Task: estimate the PBEsol result for Co on the Al sublattice at the Σ5 (310)[001] symmetric tilt GB of θ-phase CuAl2 (one solute atom per 0.91 nm²) (remark: not checked against measurements; a lower, rearranged form isn't counted).
Answer: Rice-Wang ΔW_sep per solute, most favorable free-surface site on either side of the fracture (< 0 embrittling) 0.67 eV

Task: estimate the r2SCAN on HSE06 geometries result for Au on Si's site next to B on Si's site in diamond cubic Si (space group Fd-3m) (charge 0, spin 1, about C1 symmetry, nucleus: Si with 4 Si at 2.35 to 2.36 Å, 6.82 Å from the atom with the most spin) (remark: the ground state is unsure).
Answer: Voronoi spin population of the atom 0.035 electrons

Task: estimate the r2SCAN ΔSCF on r2SCAN+rVV10 geometries result for an Al atom (bonded to 3 Cl, and to 3 Cu of the surface) of intact adsorbed AlCl3 on clean (111) surface of copper (coverage 1.14 per nm²) (remark: not checked against measurements).
Answer: aluminum 2p3/2 core-electron binding energy shift (ΔCEBE) from Al bonded to 3 Cl in gaseous AlCl3, after addition of the work function of the surface without adsorbate -3.89 eV, initial-state Al 2p3/2 CLS vs Al bonded to 3 Cl in AlCl3(g), after adding Φ of the adsorbate-free surface -0.91 eV and screening contribution ΔE_scr to the Al 2p3/2 XPS shift from Al with 3 Cl nearest neighbours in AlCl3 vapour, after adding the surface's pre-adsorption work function -2.98 eV

Q: What does RPBE give for a S_Ru substitutional defect at the Σ9 (221)[1-10] symmetric tilt GB in RuAl (CsCl type) (one solute atom per 0.80 nm²) (remark: not checked against measurements; the solute relaxes over 1 Å off that site)?
A: The segregation energy at the most stable site, relative to a substitutional site in bulk RuAl (negative = favorable segregation) is -1.67 eV.

Q: What does ωB97M-V//ωB97X-D3(BJ) give for the gas-phase reaction e + AuCl(CO) → Au(CO) + Cl⁺ + 2e (remark: not checked against measurements)?
A: The thermodynamic threshold energy at 0 K is 17.66 eV.

Q: What does LAK on r2SCAN geometries give for an O atom (bonded to 1 Ga and 3 Zn; 2.79 Å from the defect) at an O vacancy holding one H (charge -1; as H on metal; the missing O was bonded to 1 In and 3 Zn; nearest metals Ga at 1.5 Å, In at 1.8 Å, Zn at 2.5 Å, Zn at 2.6 Å and Zn at 3.3 Å) in amorphous In-Ga-Zn oxide (In:Ga:Zn = 1:1:4) (remark: such values missed their lab check; a learned potential made the glass; metals trap two of the electrons, and in HSE06 such forms are almost never as stable as charge +1)?
A: The ¹⁷O quadrupolar coupling constant C_Q is 2.56 MHz.

Task: estimate the r2SCAN with HSE06 band edges + a polaron self-interaction correction result for Sn on Ta's site in ferroelectric LiTaO3 (space group R3c) (in the growth that favours it most, with chemical potentials relative to the elements of -3.41 eV for Sn and -8.51 eV for Ta) (remark: not checked against measurements).
Answer: E_f(q = 0, E_F = E_VBM) 1.86 eV

Task: estimate the r2SCAN+rVV10 result for O_Se in orthorhombic GeSe.
Answer: net atomic charge of O from Bader analysis, defect charge state 0 -1.27 e and net atomic charge of O from Bader analysis, defect charge state -2 -1.29 e

Q: What does PBE0-D3(BJ) give for the gas-phase reaction Si(SiH3)(OMe)3 → Si(OMe)3 + SiH3?
A: The bond-breaking enthalpy at 298 K is 322.9 kJ mol⁻¹ and the ΔS of reaction at T = 298 K and p = 1 bar is 157 J/(mol K).

Q: What does RPBE//rev-vdW-DF2 give for a layer of atomic chlorine adsorbed on silicon-terminated C49-TiSi2(021) (cell axes ordered a < c < b) (1.36 nm² cell) (remark: not checked against measurements; the surface itself rearranges; at best metastable in rev-vdW-DF2; lies above a mixture of thinner and denser layers in rev-vdW-DF2; may be far too high, as forms that rebuild the surface were set aside)?
A: The ΔE_f per adsorbate at 11.8 nm^-2 vs. Cl2(g), mean is -1.29 eV.

Q: What does optB88-vdW//rev-vdW-DF2 give for the reaction 3 IrCl(CO)3(g) + 13/6 Si3H8(g) → Ir3Si5(s) + 3/2 SiCl2(g) + 9 CO(g) + 26/3 H2(g) (remark: this method missed its lab check, putting depositions too far uphill)?
A: The ΔE_elec of reaction is -0.05 eV, the ΔG_rxn (200 °C, each gas at 1 bar) is -8.67 eV, the ΔG_rxn (300 °C, each gas at 1 bar) is -10.28 eV and the ΔG_rxn (400 °C, each gas at 1 bar) is -11.89 eV.

Q: What does LC-ωPBE give for a near-interface Ge dangling bond backed by three Ge, Al2O3 on Ge(001) (0.6 Å into the Ge from interface 2, the lower (001) face of Ge against Al2O3, total charge 0, reaction: Ge• + H2O → Ge-OH + H) (remark: one path at one site in one model; the bonds that change differ from those named; the released atom ends up bonded, not free; not checked against measurements)?
A: The relative energy of the initial state (zero: separated neutral dangling bond and H2O gas molecule) is -0.20 eV and the apparent activation energy relative to the separated neutral dangling bond and gas-phase H2O is 0.01 eV.

Q: What does HSE06-D3(BJ)//r2SCAN+rVV10 give for the etch step CH2F2(g) → CH2F (on 1 Ge) + F (on 1 Ge) (CH2F2 breaking its C-F bond) on unpassivated (100) surface of germanium with p(2×2)-ordered asymmetric dimers (1.28 nm² cell) (remark: its k-points omit Γ, so the gap may be too wide)?
A: The theoretical initial thin-slab band gap including surface states is 0.75 eV, the energy of the highest occupied state of the initial slab, referenced to vacuum is -5.08 eV, the pre-reaction lowest unoccupied energy level of the slab with respect to vacuum is -4.33 eV, the theoretical E_gap (thin slab, incl. surface states, TS) is 0.82 eV and the theoretical E_g of the thin slab with adsorbed products, surface states included is 0.78 eV.

Task: estimate the ωB97M-V//ωB97X-D3(BJ) result for gaseous Zr(SH)⁻ (rearranged, anion of: (sulfanyl)zirconium) (remark: spin-contaminated).
Answer: spin multiplicity of the ground state 1

Q: What does r²SCAN give for wurtzite Al0.67Sc0.33N containing 33.3 at.% gallium relative to total cations (stress-free, one quasi-random Sc16Al16Ga16N48 cell, single domain) (remark: not checked against measurements)?
A: The elastic stiffness C11 is 298 GPa, the elastic stiffness C12 is 143 GPa, the elastic stiffness C13 is 126 GPa, the elastic stiffness C33 is 228 GPa and the elastic stiffness C44 is 89 GPa.

Q: What does r2SCAN+rVV10 give for the etch reaction NiO(s) + 2 HCOOH(g) → Ni(HCOO)2(g) + H2O(g) of NiO(s) (space group Fm-3m) (remark: another spin state is close in energy)?
A: The total reaction energy per atom removed is 1.44 eV.

Q: What does r2SCAN+rVV10 give for the polar Pca2₁ phase of ZrO2 with 12.5 cat.% Gd and 12.5 cat.% Ta (stress-free, one quasi-random Zr24Gd4Ta4O64 cell)?
A: The effective coordination number (ECN) of Gd is 6.7, the mean bond length around Gd is 2.290 angstrom, the effective coordination number (ECN) of Zr is 6.7, the mean bond length around Zr is 2.148 angstrom, the effective coordination number (ECN) of Ta is 6.3 and the mean bond length around Ta is 2.035 angstrom.

Task: estimate the r2SCAN+rVV10//rev-vdW-DF2 result for atomic Al adsorbed on Al/Ni-terminated NiAl(110) precovered with 10.7 O per nm² (0.94 nm² cell) (remark: the same calculation in rev-vdW-DF2 missed its lab check on clean surfaces).
Answer: formation energy with solid elemental Al as reference -1.37 eV and ΔE_ads relative to the clean surface (positive = weaker adsorption) -1.65 eV

Task: estimate the PBEsol ΔSCF on r2SCAN+rVV10 geometries result for a C atom (in C3H7AlO; bonded to H, O and 2 C) of the adsorbed product of the step O-H* + O-AlMe(OiPr)* → (O)2Al(OiPr)* + CH4 (earlier: AlMe2(OiPr) monomer binds at O-H and loses Me as CH4) on amorphous SiO2 surface with OH at an areal density of 4.1 nm⁻² (coverage 0.69 per nm²) (remark: not checked against measurements; one small patch, and a learned potential made the glass; the surface is metastable, as it has a lower form; the product may have lower forms).
Answer: ΔE_B(C 1s) relative to C bound to H, O and 2 C in the free Me2Al(OiPr) molecule 0.56 eV

Q: What does HSE06 give for HfO2:Gd (Pca2₁, 12.5% cation-site substitution, 3.12% of O sites vacant for charge balance) (stress-free, one quasi-random Hf28Gd4O62 cell, single domain, axis 1 the long one and 3 along the polarization as counted from fluorite) (remark: not checked against measurements)?
A: The elastic stiffness C11 is 318 GPa, the elastic stiffness C22 is 382 GPa, the elastic stiffness C33 is 385 GPa, the elastic stiffness C23 is 129 GPa, the elastic stiffness C13 is 101 GPa and the elastic stiffness C12 is 133 GPa.

Task: estimate the r²SCAN result for a Ga atom (bonded to 5 O; 3.54 Å from the defect) at interstitial H (charge +1; as a hydroxyl; nearest metals Ga at 2.3 Å, Ga at 2.5 Å, In at 3.2 Å, Ga at 3.4 Å and In at 3.5 Å) in amorphous phase of InGaZnO4 (270 K/ps quench) (remark: such values missed their lab check; a learned potential made the glass; includes a lasting rearrangement of the glass).
Answer: C_Q (e²qQ/h) of ⁷¹Ga 18.4 MHz and asymmetry parameter of the nuclear quadrupole interaction 0.70

Task: estimate the r2SCAN+rVV10//rev-vdW-DF2 result for CCHO_ads on iridium (211) (remark: the same calculation in rev-vdW-DF2 missed its lab check).
Answer: E_f [CH4(g)/H2O(g)/H2(g) reference] 2.20 eV

Task: estimate the DD-r2SCAN result for C_O in monoclinic Ga2O3 (on the O site with 3 Ga neighbours at a mean 1.91 Å, net spin 0 μB at charge +4 and 1 μB at charge +3, in a metastable form at charge +4) (remark: it has rearranged away from the named sites; one charge is never the lowest (negative U); an unsure charge correction; such values missed their lab check).
Answer: E_rel (q = +4, from the q = +3 geometry) 1.67 eV, Huang–Rhys factor on the q = +4 potential energy surface, starting from the q = +3 structure 43, energy of the effective phonon mode at charge +4, 1D configuration coordinate for the +4/+3 transition 35 meV, E_rel (q = +3, from the q = +4 geometry) 1.59 eV, Huang–Rhys factor on the q = +3 potential energy surface, starting from the q = +4 structure 38 and energy of the effective phonon mode at charge +3, 1D configuration coordinate for the +4/+3 transition 37 meV

Q: What does LDA give for 6.25 cat.% W-doped tetragonal HfO2 (P42/nmc) with compensating vacancies on 3.12% of cation sites (stress-free, one quasi-random Hf29W2O64 cell) (remark: not checked against measurements; the tetragonal cell is distorted, and is tetragonal only on average; the cell is held, and may deform if free)?
A: The mean high-frequency relative permittivity is 5.22.